r2SCAN meta-GGA gives YCo12B6(10-11) (R-3m, No. 166) (top layer a half layer of Y, then 2 Co) a moment within spheres of topmost atoms (Co) of 1.36 μB. r2SCAN+U predicts that MoSi2O6(11-1) (C2/c, No. 15) (top layer O, then Si) has a moment within spheres of topmost atoms (Mo) of 1.04 μB. r2SCAN meta-GGA gives full-Heusler Fe2VSi(110) (top layer Fe2VSi, then Fe2VSi) a moment within spheres of topmost atoms (Fe) of 2.20 μB. r2SCAN meta-GGA predicts that PdAs2O6(0001) (P-31m, No. 162) (top layer a half layer of Pd, then 3 O) has a moment within spheres of topmost atoms (Pd) of 1.10 μB. r2SCAN meta-GGA gives BaFe2As2(001) (I4/mmm, No. 139) (top layer a half layer of Ba, then As) a moment within spheres of topmost atoms (Fe) of 2.93 μB. r2SCAN meta-GGA predicts that the (120) surface of perovskite MnVO3 (Pnma) (ending in O (out of MnO2) over O, MnO (out of MnO2) and 2 V) has a moment within spheres of topmost atoms (Mn) of 3.88 μB and a moment within spheres of topmost atoms (V) of 0.29 μB. r2SCAN meta-GGA gives double perovskite Sr2YOsO6(010) (top layer O, then O and Sr) a moment within spheres of topmost atoms (Os) of 1.15 μB. r2SCAN meta-GGA predicts that the (010) surface of Fe5Ir (Cmmm) (ending in 2 Fe over FeIr) has a moment within spheres of topmost atoms (Fe) of 3.26 μB and a moment within spheres of topmost atoms (Ir) of 0.81 μB.